We ran SCAN0 on MgPb₂I₆ (magnesium lead iodide) (C2/m) and found that its calculated minimum direct energy gap is 4.294 eV.

When Rb2SrF2I2 (I4/mmm) (on the lattice of Rb2CaF2I2) is calculated with DD-r2SCANH, the calculated minimum direct energy gap is 6.651 eV.